DFT results

[PBEsol with a finer k-mesh on r2SCAN+rVV10 geometries] orthorhombic (Pca2_1) Hf₀.₅Zr₀.₅O₂(111) ferroelectric capacitor with Ru(0001) electrodes at zero bias, tFE = 6 cation layers, ordered cations, hcp-Ru strained to the FE lattice, abrupt monodomain model, P vs. cubic fluorite, 1/2 extra O per outermost cation at the FE/top electrode interface, Pup state (remark: the same calculation in HSE06 missed its lab check): Φn (P pointing away from the interface) = 1.63 eV, electron Schottky barrier height with polarization pointing toward the interface = 2.10 eV, hole barrier height for polarization directed away from the interface = 2.41 eV, hole injection barrier at the electrode to which the polarization points = 1.93 eV
[DD-PBE0 on HSE06 geometries] 4H-SiC, F–F complex (Fᵢ–F_C), 4H polytype, charge +1, spin 1/2, on the quasi-cubic site of C, about C1 symmetry, nucleus: Si with 1 F at 1.76 Å and 3 C at 1.83 to 1.85 Å, 3.64 Å from the atom with the most spin (remark: probably depends on the cell's size; the isotropic part lacks core polarization): isotropic hyperfine interaction with the ²⁹Si nucleus = -23.7 MHz, ²⁹Si dipolar hyperfine coupling T (A∥ = a_iso + 2T) = -12.6 MHz
[RPBE] NiAl(110)-supported Ru_2 cluster (bare support), unreacted with the surface (remark: the same calculation in r2SCAN+rVV10 missed its lab check): energy of the heaped or upright form less the flat-lying form = 2.26 eV
[spin-polarized r2SCAN+rVV10 on geometries relaxed without spin] short-circuited MIM structure (insulator: wurtzite AlN(0001), electrodes: CoAl(110)), 8 cation planes in the film, lattice mismatch taken up by straining the CsCl-type CoAl, sharp-interface monodomain model (remark: the same calculation in HSE06 missed its lab check): Φn (P pointing away from the interface) = 2.56 eV, electron Schottky barrier height with polarization pointing toward the interface = 3.06 eV, hole barrier height for polarization directed away from the interface = 2.38 eV, hole injection barrier at the electrode to which the polarization points = 1.88 eV
[r²SCAN] amorphous InGaO_x (In/Ga = 1/1), Ga atom (bonded to 4 O; 1.85 Å from the defect) at an O vacancy (charge +2; the missing O was bonded to 1 In and 2 Ga; nearest metals Ga at 1.8 Å, In at 2.3 Å, Ga at 2.7 Å, Ga at 2.8 Å and In at 3.2 Å) (remark: such values missed their lab check; a learned potential made the glass; includes a lasting rearrangement of the glass): C_Q (e²qQ/h) of ⁷¹Ga = 32.6 MHz, electric field gradient asymmetry parameter = 0.14
[r²SCAN] amorphous In-Ga-Zn oxide (In:Ga:Zn = 1:3:2), In atom (neighbours O at 2.09, 2.11, 2.16, 2.16, 2.24 and 2.32 Å; nearest metal Ga at 2.91 Å), defect-free, quenched sample 3 (remark: not checked against measurements; a learned potential made the glass): In 1s binding energy shift in the initial-state approximation, relative to the In mean in the pristine film = -0.22 eV
[scalar-relativistic ωB97M-V] isolated neutral Ne–Kr diatomic system, lowest state found, E(AB) − E(A) − E(B) (remark: the same calculation in r2SCAN missed its lab check on noble gases' repulsion below 80 eV): V(r = 0.15 Å) = 11870.5 eV, V(r = 0.2 Å) = 6945.8 eV, V(r = 0.25 Å) = 4404.5 eV, V(r = 0.3 Å) = 2895.6 eV, V(r = 0.35 Å) = 1971.4 eV, V(r = 0.4 Å) = 1388.5 eV
[RPBE on rescaled r2SCAN geometries (VASP)] Al (Fm-3m), Te on Al's site at the intrinsic stacking fault on (111) (remark: not checked against measurements): segregation energy at the site closest to the fault plane (negative = bound) = -0.162 eV
[r2SCAN+rVV10] single Ir adatom on hydroxylated monoclinic HfO2(-111), with 2.3 terminal OH and 2.3 bridging OH per nm², not restricted to non-reactive adsorption (remark: this method missed its lab check; it reacts with the surface, and a lower structure may well be missing): energy released on adsorbing a free atom from vacuum (positive if exothermic) = 3.56 eV
[rev-vdW-DF2//r2SCAN+rVV10] O/Cu(111) with 27.3 O atoms nm⁻² adsorbed on the originally clean surface, reaction 1/2 O2(g) → O(surface), surface unit cell of 0.66 nm² (remark: r2SCAN+rVV10 missed its lab check; a rebuilt layer, which a real surface needn't reach; its electronic state is in doubt): mean energy of reaction for building up this coverage from zero = -1.34 eV, average reaction energy from 18.2 per nm² to this coverage = -1.27 eV
[r²SCAN] interstitial metal atom, Ir, in organosilicate low-k dielectric (SiCOH) with [CH3]/[Si] = 2/3, q = 0, cell-to-cell mean (remark: the glass is a bond-switching model; a saddle is unconfirmed): Bader charge of Ir at the transition state of migration = 0.11 e, total spin moment at the transition state (TS) of the hop = 1 μ_B, d_min(Ir–X), X = any atom, migration saddle point = 1.66 Å, transition-state strain energy of the glass matrix for migration = 3.47 eV
[HSE06] H interstitial in 1:4:1 (In:Ga:Zn) amorphous In-Ga-Zn oxide, mean over 6 sites with 1×Ga + 1×Zn around each (remark: a learned potential made the glass; not checked against measurements; in r2SCAN it would probably ionise first at some sites; a larger cell would probably lower r2SCAN's barrier at some sites): easiest single-hop barrier for conversion of metal-bound hydrogen to hydroxyl, charge state -1 = 1.43 eV
[one-shot HSE06 on r2SCAN+rVV10 orbitals and geometries] free-standing Hf₀.₅Zr₀.₅O₂ slab (parent phase: antipolar orthorhombic Pbca, orientation: (211), cation layers: 4), Miller indices referred to a 10.0 × 5.2 × 5.1 Å cell, alternating Hf and Zr planes, clean surface (remark: not checked against measurements): surface energy γ (mean of both faces) = 1.19 J/m2, excess energy over the monoclinic bulk crystal (space group P21/c) = 474.4 meV per cation, relative energy of the parent bulk polymorph, referenced to bulk monoclinic P21/c = 54.8 meV per cation
[LAK] Sc₅Ge₃ (P6₃/mcm, #193), crystal structure from r2SCAN: ρ₀λ product along a (constant mean free path approximation) = 37.5 ×10⁻¹⁶ Ω m², resistivity–mean free path product for transport along c, constant-λ approximation = 29.8 ×10⁻¹⁶ Ω m², resistivity times electron mean free path (same λ for all states, from the directional mean of the conductivity) = 34.6 ×10⁻¹⁶ Ω m²
[r2SCAN + T-matrix and Boltzmann transport] BN (F-43m), As on B's site, charge +2, no free-carrier scattering, 1e20 defects/cm³, 300 K, relaxation-time approximation (remark: this method missed its lab check on dopants that give free carriers; the defect's scattering is probably a little low): phonon frequency at 50% thermal conductivity accumulation = 11 THz, mean free path below which phonons carry 50% of the heat = 94 nm
[HISS] nitrogen-on-oxygen substitutional defect in InGaZnO₄ (amorphous, low density, 5.24 g/cm³), O site, first coordination shell in the undefected structure: 2 Ga (1.80, 1.87 Å) + 1 Zn (1.95 Å) (remark: a learned potential made the glass; not checked against measurements, and a related check on crystals missed; one site in one model): (+/-) thermodynamic transition level below the conduction band edge = 1.42 eV, (+/-) thermodynamic transition level above the valence band edge = 1.80 eV